First-principles data

At the r2SCAN on HSE06 geometries level, Al on La's site next to a vacancy of O in hexagonal La2O3 (space group P-3m1) (charge -1, spin 1/2, on the O site with 4 La at a mean 2.39 Å, about Cs symmetry, nucleus: La with 7 O at 2.36 to 2.83 Å, 3.79 Å from the atom with the most spin, mean of 2 alike) (remark: hardly checked against measurements for such a metal; the orbital term is left out, and may be large; the isotropic part lacks core polarization) shows an isotropic HFCC for lanthanum-139 of -8.28 MHz and an axial component T of the ¹³⁹La A-tensor (A∥ = a_iso + 2T) of 1.48 MHz.